Computed values

ordered Cs2SeTe0.5S1.5 (Cc), P1 site ordering, fraction of unlike pairs = 62%
functional: r2SCAN meta-GGA
remark: doubtful: a label or description may not fit the structure that was computed
ΔE relative to the P1 ordered structure (75% unlike pairs): -3.986 meV atom⁻¹

intermetallic Mn2Fe3Zn3 (Pmmm)
functional: MACE-MPA-0 (machine-learned potential)
average volume per atom: 13 Å³/atom